DFT results

Calculations on a-Si–Na–Al–O (21.9 at.% Si, 12.1 at.% Na, 6.5 at.% Al and 59.5 at.% O) with r²SCAN with HSE06's shift (remark: a learned potential made the glass) yield a calculated Tauc gap of 6.07 eV and a n (λ = 633 nm) of 1.490. Calculations on a-GeTeSe (atomic ratio Ge:Te:Se = 32:43:25) with r²SCAN with HSE06's shift (remark: a learned potential made the glass; this method failed a lab check: Tauc gap, between like materials) yield a calculated Tauc gap of 0.746 eV. Calculations on a-Si–B–Al–Y–O–N (27.9 at.% Si, 5.1 at.% B, 3.1 at.% Al, 3.1 at.% Y, 36.4 at.% O and 24.3 at.% N) with r²SCAN with HSE06's shift (remark: a learned potential made the glass) yield a calculated Tauc gap of 4.98 eV and a n (λ = 633 nm) of 1.733. With r²SCAN with HSE06's shift, we obtain for a-GeSiTeSe (atomic ratio Ge:Si:Te:Se = 5:25:45:25) (remark: a learned potential made the glass; this method failed a lab check: Tauc gap, between like materials) a calculated Tauc gap of 1.02 eV.